First-principles data

compound & case & functional & remark & result \\
\hline
(CH3)3CNH2 adsorbed on Ru(0001) precovered with 1.3 dmbd per nm² & 1.59 nm² cell, dmbd: 2,3-dimethylbutadiene & rev-vdW-DF2 & this method missed its lab check on clean surfaces & adsorbate binding energy (negative = attractive) -1.23 eV \\
trisilylamine adsorbed on hydroxylated monoclinic HfO2(001), with 7.6 bridging OH per nm² & adsorbed without dissociation, 0.95/nm² & ωB97M-V//r2SCAN+rVV10 & not checked against measurements & electronic adsorption energy ΔE$_{ads}$, exothermic negative -1.03 eV \\
adsorbed HCHO on Mo(110) with preadsorbed (CH$_{3}$)$_{3}$CN at 2.9 per nm² & cell cross-section 1.75 nm^2 & r2SCAN+rVV10//rev-vdW-DF2 & the same calculation in rev-vdW-DF2 missed its lab check on clean surfaces & adsorbate binding energy (negative = attractive) -2.40 eV \\
CF on Si(100)(2×1) with a single OH and a single H on each dimer, the OH groups aligned on one side of the row & adsorbed without dissociation, 0.85/nm² & rev-vdW-DF2//r2SCAN+rVV10 & not checked against measurements; the surface is metastable, as it has a lower form; at best metastable, as a reacted form is lower in r2SCAN+rVV10 & electronic adsorption energy ΔE$_{ads}$, exothermic negative -1.25 eV \\
Ni(CO)$_{4}$/NiAl(110) adsorption system (Al/Ni-terminated, 2.1 CH$_{3}$CH(CH$_{2}$)CH$_{3}$/nm² preadsorbed) & cell cross-section 0.94 nm^2 & r2SCAN+rVV10//rev-vdW-DF2 & the same calculation in rev-vdW-DF2 missed its lab check on clean surfaces; an adsorbed state may be short-lived & adsorbate binding energy (negative = attractive) -2.11 eV; adsorption energy relative to that on the clean surface (positive = destabilized) 0.01 eV \\